Relaxed structures from a DFT study of C on Ge's site at the perfect screw dislocation in Ge (Fd-3m)

They can include metastable forms and reference structures, such as a clean host or a free molecule. Learned potentials proposed many of the starting structures, and made any amorphous part.

The defect in the dipole's cell (CGe575), relaxed in r2SCAN:
576
Lattice="21.2816 -19.7002 2.0054 20.7081 19.7002 -2.014 0 0 16.0607" pbc="T T T"
Ge 30.174 10.245 -1.006
Ge 27.842 9.464 -0.772
Ge 13.866 6.907 -0.66
Ge 13.87 9.366 -0.724
Ge 25.524 6.191 -0.562
Ge 16.187 10.21 -0.582
Ge 23.175 10.286 -0.567
Ge 25.487 13.587 -0.607
Ge 18.553 6.141 -0.488
Ge 20.868 6.984 -0.478
Ge 20.856 9.444 -0.523
Ge 16.184 12.67 -0.546
Ge 23.164 12.748 -0.515
Ge 18.498 13.509 -0.471
Ge 18.587 3.683 -0.342
Ge 18.466 15.968 -0.334
Ge 20.774 16.823 -0.314
Ge 20.717 19.279 -0.059
Ge 16.448 0.382 -0.032
Ge 40.815 0.407 -0.001
Ge 14.191 -0.474 0.05
Ge 5.836 0.471 0.084
Ge 30.053 0.557 0.237
Ge 25.823 -3.64 0.449
Ge 14.117 -2.939 0.375
Ge 5.713 2.92 0.373
Ge 36.077 3.624 0.391
Ge 33.766 2.754 0.506
Ge 8.046 3.671 0.629
Ge 11.828 -6.299 0.747
Ge 11.837 -3.878 0.668
Ge 28.176 -2.793 0.652
Ge 8.045 6.15 0.734
Ge 30.472 -6.964 0.889
Ge 31.352 6.96 0.875
Ge 31.359 9.424 0.95
Ge 30.464 -9.433 0.96
Ge 10.36 9.418 1.016
Ge 9.473 -6.993 1.083
Ge 10.36 6.951 1.093
Ge 29.006 6.248 1.224
Ge 12.697 10.189 1.238
Ge 32.753 -6.099 1.285
Ge 29.004 3.818 1.309
Ge 26.679 10.283 1.284
Ge 26.675 12.753 1.346
Ge 7.061 -2.777 1.438
Ge 12.753 2.8 1.406
Ge 15.049 6.113 1.4
Ge 17.361 9.405 1.442
Ge 24.35 9.47 1.422
Ge 15.007 13.488 1.447
Ge 22.042 6.169 1.537
Ge 17.37 6.946 1.493
Ge 24.358 7.011 1.456
Ge 19.678 10.246 1.485
Ge 19.666 12.704 1.53
Ge 21.98 13.547 1.519
Ge 4.745 -3.644 1.562
Ge 32.638 -3.585 1.646
Ge 26.711 2.913 1.587
Ge 15.07 3.65 1.552
Ge 35.039 -2.926 1.652
Ge 10.755 -0.568 1.674
Ge 19.761 2.86 1.702
Ge 22.068 3.709 1.677
Ge 21.942 16.004 1.664
Ge 35.008 -0.48 1.857
Ge 26.64 0.45 1.903
Ge 17.543 -0.451 2.038
Ge 24.382 -0.398 1.996
Ge 2.291 0.439 1.986
Ge 12.972 0.37 1.965
Ge 19.845 0.405 1.983
Ge 37.319 0.381 1.973
Ge 6.972 -0.341 2.115
Ge 20.039 -16.836 2.272
Ge 22.347 -15.978 2.296
Ge 22.253 -3.696 2.31
Ge 17.6 -2.909 2.281
Ge 22.328 -13.515 2.433
Ge 19.961 -6.998 2.441
Ge 15.291 -3.756 2.385
Ge 24.563 -2.842 2.358
Ge 37.254 2.822 2.351
Ge 4.543 3.742 2.386
Ge 17.658 -12.765 2.474
Ge 24.645 -12.668 2.512
Ge 17.651 -10.303 2.527
Ge 24.656 -10.199 2.548
Ge 19.969 -9.458 2.485
Ge 15.303 -6.214 2.524
Ge 22.276 -6.153 2.454
Ge 15.337 -13.609 2.563
Ge 27.007 -6.863 2.633
Ge 10.625 -2.894 2.614
Ge 32.554 3.624 2.64
Ge 12.986 -9.503 2.735
Ge 26.981 -9.341 2.689
Ge 12.99 -7.051 2.741
Ge 9.2 3.007 2.764
Ge 32.545 6.096 2.8
Ge 29.375 -6.072 2.852
Ge 29.687 -3.575 2.88
Ge 30.134 0.479 2.852
Ge 9.102 0.597 3.047
Ge 30.176 10.261 3.015
Ge 33.98 -7.061 3.23
Ge 8.299 -6.133 3.162
Ge 30.236 2.907 3.209
Ge 11.548 6.115 3.173
Ge 8.314 -3.658 3.282
Ge 11.552 3.644 3.316
Ge 27.847 7.01 3.284
Ge 13.862 9.405 3.3
Ge 27.846 9.472 3.271
C 31.671 -2.941 3.394
Ge 13.87 6.938 3.367
Ge 16.188 10.219 3.433
Ge 23.171 10.277 3.446
Ge 25.483 13.575 3.395
Ge 18.545 6.134 3.525
Ge 25.523 6.198 3.46
Ge 20.862 6.978 3.533
Ge 20.853 9.437 3.49
Ge 16.176 12.678 3.465
Ge 23.163 12.738 3.497
Ge 18.491 13.518 3.546
Ge 36.281 -3.754 3.602
Ge 3.54 -2.838 3.632
Ge 16.263 2.823 3.62
Ge 25.542 3.74 3.588
Ge 38.588 -2.912 3.699
Ge 23.237 2.894 3.708
Ge 18.576 3.673 3.669
Ge 18.464 15.977 3.688
Ge 20.77 16.827 3.71
Ge 38.537 -0.454 3.929
Ge 27.987 -0.345 3.855
Ge 3.378 -0.393 3.984
Ge 21.009 -0.42 4.022
Ge 33.919 0.276 3.967
Ge 16.31 0.375 3.99
Ge 23.292 0.44 3.989
Ge 40.837 0.402 3.987
Ge 20.691 19.28 3.987
Ge 31.766 -0.922 4.062
Ge 13.991 -0.489 4.1
Ge 5.636 0.459 4.066
Ge 23.521 -16.807 4.275
Ge 18.86 -16.026 4.316
Ge 18.773 -3.73 4.306
Ge 21.082 -2.875 4.283
Ge 18.793 -6.189 4.442
Ge 25.819 -3.644 4.403
Ge 14.115 -2.938 4.389
Ge 5.711 2.924 4.39
Ge 36.035 3.598 4.424
Ge 18.833 -13.567 4.46
Ge 25.808 -13.5 4.521
Ge 21.151 -12.718 4.451
Ge 21.146 -10.257 4.494
Ge 23.467 -9.412 4.538
Ge 16.478 -7.032 4.519
Ge 23.465 -6.949 4.485
Ge 14.164 -12.798 4.621
Ge 16.48 -9.493 4.552
Ge 25.789 -6.107 4.59
Ge 11.781 -3.69 4.644
Ge 28.156 -2.764 4.56
Ge 33.701 2.729 4.556
Ge 28.128 -12.684 4.696
Ge 14.165 -10.34 4.692
Ge 28.132 -10.226 4.713
Ge 11.782 -6.17 4.748
Ge 7.991 3.862 4.685
Ge 8.001 6.283 4.765
Ge 30.473 -7.004 4.909
Ge 31.357 6.942 4.875
Ge 30.461 -9.459 4.977
Ge 10.364 9.43 5.034
Ge 31.357 9.41 4.957
Ge 9.467 -6.971 5.109
Ge 32.675 -3.78 5.07
Ge 10.357 6.969 5.104
Ge 32.795 -6.229 5.169
Ge 29.048 6.123 5.23
Ge 29.058 3.635 5.326
Ge 12.678 10.257 5.26
Ge 26.66 10.31 5.298
Ge 7.073 -2.818 5.42
Ge 15.048 6.098 5.413
Ge 24.343 9.471 5.439
Ge 26.657 12.767 5.367
Ge 12.764 2.762 5.454
Ge 17.368 6.941 5.509
Ge 24.348 7.011 5.472
Ge 17.359 9.404 5.456
Ge 19.679 10.244 5.498
Ge 19.669 12.705 5.541
Ge 15.005 13.496 5.464
Ge 21.986 13.55 5.531
Ge 4.752 -3.664 5.564
Ge 35.028 -2.938 5.551
Ge 26.717 2.916 5.598
Ge 15.079 3.629 5.572
Ge 22.033 6.173 5.552
Ge 9.072 0.551 5.689
Ge 19.753 2.861 5.713
Ge 22.06 3.715 5.688
Ge 21.954 16.01 5.676
Ge 35.175 -0.488 5.896
Ge 26.843 0.469 5.887
Ge 17.537 -0.453 6.003
Ge 6.856 -0.388 5.979
Ge 24.524 -0.391 5.998
Ge 19.821 0.405 5.97
Ge 37.433 0.37 5.993
Ge 12.855 0.326 6.128
Ge 2.285 0.436 6.056
Ge 20.045 -16.845 6.281
Ge 22.351 -15.994 6.306
Ge 22.283 -3.688 6.315
Ge 17.592 -2.908 6.286
Ge 22.326 -13.534 6.446
Ge 15.287 -3.761 6.402
Ge 24.611 -2.838 6.36
Ge 37.271 2.811 6.354
Ge 4.539 3.74 6.401
Ge 17.645 -12.773 6.493
Ge 24.641 -12.691 6.526
Ge 17.647 -10.307 6.544
Ge 19.968 -9.459 6.502
Ge 19.965 -6.996 6.459
Ge 15.303 -6.22 6.53
Ge 22.285 -6.149 6.469
Ge 15.322 -13.628 6.592
Ge 24.634 -10.232 6.562
Ge 26.955 -6.955 6.639
Ge 9.201 2.876 6.631
Ge 12.979 -9.502 6.717
Ge 26.959 -9.42 6.698
Ge 12.98 -7.04 6.704
Ge 29.263 -3.664 6.719
Ge 32.495 3.623 6.696
Ge 29.275 -6.137 6.832
Ge 10.627 -3.021 6.778
Ge 31.69 -0.651 6.843
Ge 32.522 6.101 6.821
Ge 30.174 10.246 7.022
Ge 10.726 -0.612 7.062
Ge 8.278 -6.129 7.188
Ge 31.617 -3.041 7.172
Ge 11.528 6.113 7.18
Ge 27.841 7.013 7.24
Ge 33.953 -6.967 7.268
Ge 8.275 -3.659 7.332
Ge 11.512 3.638 7.3
Ge 13.857 9.396 7.294
Ge 27.841 9.467 7.25
Ge 30.193 2.858 7.372
Ge 13.859 6.929 7.364
Ge 16.182 10.216 7.445
Ge 25.485 13.588 7.424
Ge 18.552 6.144 7.543
Ge 25.524 6.191 7.465
Ge 20.854 9.446 7.509
Ge 23.173 10.287 7.464
Ge 16.176 12.677 7.478
Ge 23.162 12.749 7.517
Ge 36.22 -3.752 7.574
Ge 3.562 -2.842 7.638
Ge 16.28 2.833 7.647
Ge 25.54 3.734 7.603
Ge 20.867 6.986 7.553
Ge 18.492 13.512 7.556
Ge 38.543 -2.91 7.705
Ge 23.232 2.89 7.71
Ge 18.587 3.685 7.689
Ge 18.447 15.97 7.686
Ge 20.762 16.822 7.714
Ge 33.814 0.296 7.832
Ge 38.518 -0.459 7.994
Ge 3.517 -0.393 8.007
Ge 20.988 -0.422 8.008
Ge 27.855 -0.39 8.029
Ge 16.448 0.385 8
Ge 23.29 0.432 7.952
Ge 40.802 0.402 8.028
Ge 20.71 19.277 7.97
Ge 14.191 -0.473 8.08
Ge 5.836 0.471 8.115
Ge 23.513 -16.806 8.301
Ge 18.867 -16.025 8.323
Ge 18.772 -3.726 8.31
Ge 21.085 -2.876 8.284
Ge 30.083 0.525 8.285
Ge 14.12 -2.938 8.405
Ge 5.713 2.921 8.404
Ge 36.064 3.613 8.421
Ge 18.837 -13.568 8.471
Ge 25.808 -13.502 8.546
Ge 21.151 -12.722 8.461
Ge 21.143 -10.263 8.508
Ge 16.47 -7.032 8.534
Ge 23.456 -6.961 8.504
Ge 18.787 -6.186 8.454
Ge 25.759 -3.664 8.454
Ge 33.75 2.735 8.533
Ge 14.145 -12.785 8.639
Ge 16.474 -9.493 8.567
Ge 23.461 -9.42 8.553
Ge 25.777 -6.126 8.603
Ge 28.07 -2.813 8.625
Ge 14.147 -10.314 8.702
Ge 11.839 -3.877 8.699
Ge 8.046 3.672 8.661
Ge 28.121 -12.666 8.765
Ge 28.124 -10.213 8.761
Ge 11.828 -6.298 8.777
Ge 8.045 6.151 8.766
Ge 30.457 -6.973 8.913
Ge 31.351 6.963 8.901
Ge 30.46 -9.439 8.988
Ge 10.357 9.424 9.048
Ge 31.36 9.426 8.977
Ge 9.474 -6.992 9.112
Ge 10.359 6.956 9.125
Ge 28.999 6.268 9.24
Ge 32.771 -6.17 9.262
Ge 32.767 -3.701 9.348
Ge 28.986 3.848 9.316
Ge 12.691 10.204 9.273
Ge 26.679 10.282 9.311
Ge 12.753 2.803 9.437
Ge 15.042 6.129 9.427
Ge 26.675 12.752 9.375
Ge 7.06 -2.776 9.472
Ge 17.367 6.951 9.523
Ge 24.359 7.011 9.484
Ge 17.354 9.411 9.473
Ge 24.35 9.47 9.451
Ge 19.673 10.249 9.516
Ge 15.007 13.488 9.479
Ge 4.742 -3.643 9.596
Ge 35.092 -2.94 9.614
Ge 26.707 2.919 9.616
Ge 15.067 3.661 9.58
Ge 22.042 6.168 9.566
Ge 19.658 12.708 9.561
Ge 21.974 13.547 9.55
Ge 10.755 -0.566 9.704
Ge 19.763 2.858 9.731
Ge 22.07 3.708 9.705
Ge 21.925 16.004 9.697
Ge 34.963 -0.491 9.879
Ge 26.636 0.456 9.942
Ge 24.378 -0.399 10.025
Ge 2.286 0.437 10.016
Ge 12.972 0.372 9.995
Ge 19.846 0.403 10.011
Ge 37.286 0.371 10.003
Ge 17.544 -0.452 10.066
Ge 6.972 -0.34 10.146
Ge 20.034 -16.843 10.3
Ge 22.341 -15.986 10.325
Ge 22.241 -3.699 10.339
Ge 17.61 -2.91 10.308
Ge 15.298 -3.756 10.413
Ge 24.545 -2.844 10.387
Ge 37.25 2.82 10.378
Ge 4.542 3.741 10.417
Ge 22.318 -13.527 10.463
Ge 17.652 -12.77 10.504
Ge 24.633 -12.686 10.542
Ge 19.965 -9.462 10.515
Ge 19.958 -7.001 10.472
Ge 22.273 -6.156 10.484
Ge 15.331 -13.616 10.593
Ge 17.647 -10.307 10.557
Ge 24.633 -10.225 10.578
Ge 15.306 -6.214 10.553
Ge 10.626 -2.893 10.644
Ge 26.95 -9.38 10.721
Ge 26.958 -6.922 10.662
Ge 32.547 3.631 10.674
Ge 12.987 -9.501 10.763
Ge 12.992 -7.049 10.77
Ge 29.312 -3.655 10.754
Ge 9.2 3.009 10.795
Ge 32.546 6.102 10.826
Ge 29.295 -6.128 10.86
Ge 30.106 0.58 10.951
Ge 30.177 10.261 11.044
Ge 9.102 0.598 11.078
Ge 8.3 -6.134 11.191
Ge 30.199 2.991 11.232
Ge 11.548 6.119 11.204
Ge 33.975 -7.042 11.275
Ge 8.315 -3.658 11.312
Ge 11.552 3.646 11.347
Ge 27.846 7.016 11.312
Ge 13.853 9.422 11.343
Ge 27.846 9.475 11.299
Ge 31.621 -2.904 11.415
Ge 13.867 6.949 11.401
Ge 25.483 13.571 11.425
Ge 25.523 6.201 11.49
Ge 20.851 9.437 11.519
Ge 16.183 10.223 11.468
Ge 23.171 10.276 11.475
Ge 16.17 12.682 11.503
Ge 23.161 12.737 11.526
Ge 36.263 -3.756 11.625
Ge 16.263 2.824 11.646
Ge 25.541 3.744 11.618
Ge 18.545 6.134 11.554
Ge 20.863 6.977 11.562
Ge 18.485 13.521 11.58
Ge 38.572 -2.911 11.727
Ge 3.529 -2.84 11.665
Ge 23.237 2.894 11.738
Ge 18.577 3.673 11.698
Ge 18.433 15.98 11.731
Ge 20.749 16.826 11.747
Ge 27.974 -0.346 11.891
Ge 38.524 -0.453 11.957
Ge 3.375 -0.394 12.014
Ge 16.311 0.375 12.018
Ge 23.288 0.44 12.019
Ge 33.964 0.368 12.026
Ge 40.828 0.402 12.014
Ge 20.689 19.282 12.014
Ge 13.992 -0.489 12.129
Ge 21.007 -0.42 12.052
Ge 5.634 0.458 12.097
Ge 23.519 -16.809 12.304
Ge 18.857 -16.03 12.344
Ge 18.775 -3.729 12.34
Ge 21.084 -2.874 12.319
Ge 31.754 -0.577 12.337
Ge 14.118 -2.939 12.417
Ge 5.71 2.923 12.421
Ge 18.831 -13.569 12.489
Ge 21.148 -12.721 12.481
Ge 21.142 -10.259 12.525
Ge 16.48 -7.03 12.549
Ge 23.458 -6.952 12.52
Ge 18.796 -6.188 12.474
Ge 25.75 -3.639 12.464
Ge 36.066 3.644 12.452
Ge 25.806 -13.502 12.552
Ge 16.482 -9.49 12.582
Ge 23.461 -9.415 12.57
Ge 25.778 -6.106 12.622
Ge 28.063 -2.774 12.597
Ge 33.748 2.795 12.588
Ge 14.166 -12.792 12.651
Ge 28.127 -12.685 12.729
Ge 14.166 -10.335 12.72
Ge 28.129 -10.227 12.745
Ge 11.783 -3.69 12.673
Ge 7.99 3.861 12.717
Ge 11.784 -6.17 12.777
Ge 8.001 6.283 12.797
Ge 30.465 -6.98 12.941
Ge 31.359 6.946 12.906
Ge 30.457 -9.442 13.004
Ge 31.358 9.413 12.987
Ge 9.468 -6.971 13.138
Ge 10.356 6.972 13.134
Ge 10.364 9.435 13.065
Ge 32.817 -6.285 13.276
Ge 29.044 6.146 13.266
Ge 12.681 10.245 13.333
Ge 26.662 10.305 13.331
Ge 32.816 -3.868 13.412
Ge 7.07 -2.82 13.449
Ge 29.045 3.668 13.364
Ge 15.049 6.094 13.441
Ge 26.658 12.763 13.398
Ge 12.764 2.761 13.483
Ge 17.369 6.94 13.538
Ge 24.349 7.011 13.503
Ge 17.36 9.403 13.486
Ge 24.344 9.47 13.469
Ge 19.68 10.243 13.528
Ge 15.003 13.493 13.512
Ge 4.75 -3.667 13.593
Ge 35.095 -2.934 13.642
Ge 26.712 2.921 13.63
Ge 15.08 3.626 13.6
Ge 22.034 6.173 13.581
Ge 19.669 12.705 13.571
Ge 21.986 13.549 13.56
Ge 9.071 0.549 13.719
Ge 19.754 2.861 13.743
Ge 22.06 3.714 13.719
Ge 21.952 16.01 13.704
Ge 35.185 -0.471 13.943
Ge 26.831 0.473 13.914
Ge 17.537 -0.453 14.033
Ge 6.854 -0.39 14.009
Ge 24.516 -0.388 14.031
Ge 19.821 0.405 14.001
Ge 37.443 0.379 14.03
Ge 2.283 0.436 14.084
Ge 12.855 0.325 14.158
Ge 20.044 -16.844 14.309
Ge 22.35 -15.993 14.335
Ge 17.592 -2.908 14.317
Ge 15.287 -3.76 14.433
Ge 22.272 -3.683 14.368
Ge 24.594 -2.829 14.43
Ge 37.28 2.822 14.383
Ge 4.538 3.742 14.431
Ge 22.327 -13.532 14.476
Ge 17.659 -12.754 14.523
Ge 19.974 -9.45 14.535
Ge 19.969 -6.99 14.493
Ge 22.288 -6.143 14.506
Ge 15.341 -13.596 14.622
Ge 24.642 -12.688 14.557
Ge 17.655 -10.294 14.576
Ge 24.636 -10.228 14.592
Ge 15.303 -6.219 14.56
Ge 12.98 -9.499 14.747
Ge 26.961 -9.41 14.729
Ge 12.981 -7.038 14.734
Ge 26.96 -6.943 14.67
Ge 29.28 -3.644 14.746
Ge 9.201 2.873 14.661
Ge 32.512 3.637 14.726
Ge 10.628 -3.023 14.807
Ge 29.281 -6.117 14.873
Ge 32.527 6.11 14.853
Ge 31.72 -0.621 14.971
Ge 10.726 -0.614 15.092
Ge 8.278 -6.131 15.217
Ge 11.529 6.109 15.21
Ge 11.512 3.635 15.329
Ge 27.844 7.008 15.287
Ge 33.954 -6.983 15.369
Ge 8.274 -3.66 15.36
Ge 31.611 -3.013 15.382
Ge 30.201 2.883 15.392
Ge 25.54 3.735 15.638
Ge 36.207 -3.755 15.673
Ge 3.561 -2.843 15.666
Ge 16.281 2.829 15.676
Ge 23.231 2.892 15.744
Ge 38.532 -2.909 15.775
Ge 33.851 0.323 15.895
Ge 38.533 -0.453 16.027
Ge 3.517 -0.393 16.035
Ge 20.985 -0.42 16.041
Ge 27.85 -0.401 16.043
Ge 23.286 0.435 15.986
Ge 23.512 -16.805 16.331
Ge 18.764 -3.723 16.348
Ge 21.073 -2.873 16.327
Ge 18.875 -16.018 16.354
Ge 18.844 -13.56 16.502
Ge 21.158 -12.714 16.492
Ge 21.152 -10.254 16.54
Ge 23.471 -6.947 16.538
Ge 18.786 -6.184 16.487
Ge 25.81 -13.498 16.577
Ge 16.475 -9.489 16.599
Ge 23.471 -9.408 16.585
Ge 16.47 -7.029 16.566
Ge 25.797 -6.103 16.639
Ge 14.15 -12.776 16.671
Ge 14.148 -10.308 16.734
Ge 28.123 -12.66 16.796
Ge 28.13 -10.205 16.79
